- bare θ-TaN(0001), ending in Ta, C atom (in C2H6Si; bonded to 3 H and Si, and to Ta of the surface) of reacted SiMe3Cl (split into C2H6Si (on Ta), CH3 (on Ta) and Cl (on Ta)), coverage 1.12 per nm²: r2SCAN+rVV10 (remark: the surface is metastable, as it has a lower form; other products may be lower) shortest C–H bond 1.09 Å, length of the longest carbon–hydrogen bond 1.13 Å, bond length d(C-Si) 1.91 Å, C–Ta(surf) bond length 2.62 Å, height z (z = 0 at the top heavy atom of the adsorbate-free surface) 2.7 Å
- zircon (ZrSiO4), complex of a F-on-O substitution and an Y-on-Zr substitution (F_O–Y_Zr), charge +1, spin 1/2, about C1 symmetry, nucleus: Y with 7 O at 2.15 to 2.62 Å and 1 F at 2.34 Å, part of the defect, 2.62 Å from the atom with the most spin: HSE06 Voronoi atomic spin population ρ 0.001 electrons, local s-channel spin population (PAW-sphere projection) -0.001 electrons, p-projected spin magnetization within the atom's PAW sphere 0.002 electrons, atomic f spin population ρ_f (PAW sphere) 0.001 electrons
- clean rutile GeO2(110), ordered monolayer of the carboxylic acid C9H18O2 (R-COOH → RCOO* + H*, R = octyl, H* on a surface anion): optB88-vdW on rev-vdW-DF2 geometries (remark: this kind of calculation missed its lab check; sensitive to the slab's thickness; at one density or more, protons moved, so the layer isn't quite the equation's product) optimal packing density among 2.8, 3.74 and 4.2 (lowest energy per molecule) 3.74 molecules/nm²
- amorphous SiO2 with an amorphous HfO2 overlayer, O atom (bonded to 3 Hf at 2.00 to 2.29 Å; 2.4 Å from the defect's centre; 1.7 Å into the amorphous HfO2 from the interface) at interstitial H (charge -1; 0.4 Å into the amorphous SiO2 from the interface) in a stack: PBEsol ΔSCF on HSE06 geometries (remark: atoms' shifts narrowly missed their lab check; one small model of the interface; includes a wider rearrangement of the stack) contribution of final-state screening to the oxygen 1s XPS shift compared with the same atom without the defect -0.51 eV
- N(CH3)2 ligand loss, Al(N(CH3)2)2(C5H5)(ads) → Al(N(CH3)2)(C5H5)(ads) + N(CH3)2(ads), on the Al-terminated RuAl(100) surface: RPBE//rev-vdW-DF2 (remark: an adsorbate's ring lies on the surface, and has nearly left its metal) activation energy from the adsorbed reactant 0.71 eV
- InGaZnO4 (amorphous, surface OH: 6.9 nm⁻²), band of the antisymmetric deformation of CH3 bonded to Al (4 modes per cell) at the reacting site before the step O-H* + O-AlMe2* → (O)2AlMe* + CH4 (earlier: AlMe3 monomer binds at O-H and loses Me as CH4), 1.2 nm² per periodic cell: PBEsol (remark: such values missed their lab check in r2SCAN+rVV10; one small patch, and a learned potential made the glass) harmonic vibrational frequency (intensity-weighted average) 1389 1/cm
- thermal ALD of Cu on Cu(111) from Cu(P(CH3)3)(acac), then HI, then H2, doses: 10 Pa for 2 s then 100 Pa for 10 s then 100 Pa for 10 s, with 5 s purges, acac: acetylacetonate: a mean-field microkinetic model on r2SCAN+rVV10//rev-vdW-DF2 (worse than guessing on published processes) (remark: this model missed its lab check; the model has no sink for the precursor's carbon, so any that stays limits growth; unlimited, CVD-like growth from an endless supply of gas, with solid C favoured) net Cu atom uptake per ALD cycle at 300 °C 8600 atoms/nm², net Cu atom uptake per ALD cycle at 400 °C 70 atoms/nm²
- breaking of the In-N bond in a cluster model of InN, In(NH2)2(NH3)-NHIn(NH2)2(NH3), on reaction with HF2⁻ in the aqueous phase, 3 additional explicit waters, etchant concentration 1 mol/L, via initial coordination of the entering group to the metal: B3LYP-D4/C-PCM (remark: this method missed its lab check; the metal has fewer neighbors than in many solids, so may react far more easily than its film; the metal may hold too few waters; ωB97M-V's barriers on metals are below measured ones; forms with a further bridge, which can be much lower, were left out) ΔG at 25 °C from the lower to the upper of the two points defining the ωB97M-V barrier 51.8 kJ/mol
- lone In ad-atom directly on TiC(100), with no layer in between: transition-state theory on rev-vdW-DF2 with r2SCAN+rVV10's prefactor (remark: the same calculation in r2SCAN+rVV10 missed its lab check on barriers; only a scale, as the barrier is under 3 kT) hop frequency per pathway in the easiest direction at 400 °C 5.7e+10 s⁻¹
- amorphous ternary oxide containing indium and gallium in a mole ratio of 3 to 1, O atom (bonded to 4 In at 2.16 to 2.28 Å), defect-free quenched configuration #8: r2SCAN with semicore states (remark: such values missed their lab check; a learned potential made the glass) C_Q (e²qQ/h) of ¹⁷O 3.53 MHz
- Ge (space group Fd-3m, no. 227), Pb_Ge at the 90° Shockley partial, Burgers vector 1/6⟨112⟩, line along ⟨110⟩, glide plane (111), core structure: glide set, with the double-period reconstruction, one defect per 16.1 Å of line: HSE06 on r2SCAN geometries (remark: the same calculation in r2SCAN missed its lab check in Si; an electronic state is unsure) E_b to the dislocation (q = 0, E_b > 0 attractive) 0.49 eV
- bare Ir(111) substrate, ordered monolayer of the thiol C6H5F9S (R-SH → RS* + ½ H2, R = 1H,1H,2H,2H-perfluorohexyl), coverage 3.14 molecules nm⁻², 2 per surface cell: rev-vdW-DF2 (remark: not checked against measurements) substrate work function before coating 5.79 eV